Calculated properties

Calculations on Ca on Zr's site next to Ta on Zr's site in monoclinic ZrO2 [P21/c] (charge -2, spin 1/2, about C1 symmetry, nucleus: Zr with 7 O at 2.06 to 2.27 Å, 3.43 Å from the atom with the most spin) with HSE06 (remark: hardly checked against measurements for such a metal; the isotropic part lacks core polarization) yield an axial ⁹¹Zr hyperfine coupling b (A∥ = a + 2b) of 0.50 MHz.